Within r²SCAN, of the electrons alone, at long wavelengths, Al2Ba3As4 [Pnma] is found to have an index of refraction of 2.906 and a double refraction of 0.102.
ReKO4 [I4_1/a] was studied in r²SCAN, of the electrons alone, at long wavelengths, where its index of refraction equals 1.626 and its double refraction equals 0.040. In the lab, it shows a refractive index of 1.643 (tetragonal, at 589 nm).